First-principles data

According to DFT-PBEsol, SnPb₃SeTe₃ (#123) (-1% uniaxial strain along [110]) has a strain averaged over the two transverse directions of 0.044 %.

At the DFT-PBEsol level, Zr₂PbBaO₆ (#123) (+0.8% uniaxial strain along [001]) shows a strain averaged over the two transverse directions of -0.169 %.

At the DFT-PBEsol level, Al₂SrSi₂ (#164) (+1% uniaxial strain along [0001]) shows a strain averaged over the two transverse directions of -0.173 %.

According to DFT-PBEsol, Ge₅Sn (#119) (+0.75% uniaxial strain along [001]) has a strain averaged over the two transverse directions of -0.218 %.

At the DFT-PBEsol level, Al₂Ti₄CN (#164) (-1.5% uniaxial strain along [1-100]) shows a strain averaged over the two transverse directions of 0.300 %.

At the DFT-PBE level, AlGaN₂ (#156) (+2% uniaxial strain along [1-100]) shows a strain averaged over the two transverse directions of -0.457 %.

At the DFT-PBE level, wurtzite ZnO (#186) (+1.6% uniaxial strain along [1-100]) shows a strain averaged over the two transverse directions of -0.560 %.

At the DFT-PBE level, Mg2ZnO3 (P-6m2) (+2.4% uniaxial strain along [1-100]) shows a strain averaged over the two transverse directions of -0.892 %.

At the DFT-PBE level, PbRe2O6 (R-3m) (+1.2% uniaxial strain along [0001]) shows a strain averaged over the two transverse directions of -0.004 %.

At the DFT-PBEsol level, MoZrN₂ (#164) (+1% uniaxial strain along [0001]) shows a strain averaged over the two transverse directions of -0.264 %.

According to DFT-PBEsol, TiSiC₂ (#156) (+1% uniaxial strain along [0001]) has a strain averaged over the two transverse directions of -0.283 %.

According to DFT-r2SCAN, Bi₃Sn₃Th₂ (#166) (+1.5% uniaxial strain along [0001]) has a strain averaged over the two transverse directions of -0.484 %.